Computed values

gaseous CuCl, name: copper monochloride by ωB97M-V//ωB97X-D3(BJ) => Cl(3p) character of the hole left by vertical ionisation 73 %, Cu(3d) character of the hole left by vertical ionisation 26 %, hole-orbital RMS radius (vertical ionisation) 1.4 Å